DFT results

a-Si0.25As0.28Se0.28S0.19 was studied in r²SCAN with HSE06's shift (remark: a learned potential made the glass; this method failed a lab check: Tauc gap, between like materials), where its theoretical Tauc gap equals 1.93 eV.

Within r²SCAN+rVV10, a-Zn0.72Hf0.28O1.28 (remark: a learned potential made the glass) is found to have a mass density ρm of 6.999 g cm⁻³, a modulus of elasticity in tension of 107 GPa, a mean coordination of the cations of 4.82, a mean bond length of 2.034 Å and a ΔEf of -2.32 eV per atom.

a-HfLaOxNy (Hf:La = 60:40, O:N = 54:46) was studied in r²SCAN+rVV10 (remark: a learned potential made the glass), where its mass density ρm equals 8.094 g cm⁻³, its modulus of elasticity in tension equals 104 GPa, its mean coordination of the cations equals 5.77, its mean bond length equals 2.288 Å and its ΔEf equals -2.75 eV per atom.

Within DFT-r2SCAN, a-Zn0.56In0.23Sn0.21O1.33 (remark: a learned potential made the glass) is found to have a static k value of 14.6.